orthorhombic BaMnNiAs2 (space group F222) by r2SCAN meta-GGA (remark: doubtful) -> net moment 0.60 μB per atom
hexagonal MgV4InN2 (space group P-6m2) by HSE06 hybrid DFT (remark: doubtful: it includes the strain energy of another functional's geometry) -> energy of formation -0.61 eV per atom
tetragonal SbSO (space group I4/mmm) by DFT (PBEsol) -> volume 17.1 Å³ per atom
CN (space group Pnnm), +2.4% biaxial strain in the (010) plane by r2SCAN meta-GGA -> volume 6.4 Å³ per atom
tetragonal LuZnNO (space group P4/mmm) by DFT (PBEsol) -> volume 11.8 Å³ per atom
monoclinic W6AlGa2C3 (space group Cm) by SevenNet-0 (machine-learned potential) -> volume 13.4 Å³ per atom
trigonal HfSnPtS6 (space group P3m1) by rVV10 -> calculated band gap 0.62 eV
Mg4SnSiO8 (space group I-4) by HSE06 hybrid DFT -> calculated band gap 4.69 eV
orthorhombic TiRu7 (space group Cmm2) by r2SCAN meta-GGA -> electron-phonon coupling constant λ 0.760, electrons' mean free path at 300 K 3.479 nm
tetragonal Ga2AlBP4 (space group P-42m), on the lattice of Ga2AlBAs4 by HSE06 hybrid DFT -> calculated smallest direct gap 2.018 eV
Li2TlAsS4 (space group I-42m) by MACE-MPA-0 (machine-learned potential) -> elastic constant C44 9.67 GPa, Poisson's ratio (Hill average) 0.317, longitudinal speed of sound in a polycrystal 3.169 km/s, transverse speed of sound in a polycrystal 1.642 km/s, elastic Debye temperature 192.1 K
AuSbO4 (space group I-4) by DFT (PBEsol) -> lowest optical phonon at the zone centre (negative if imaginary) 148.3 cm⁻¹, mean electronic relative permittivity 5.341, long-wavelength refractive index (mean over directions) 2.311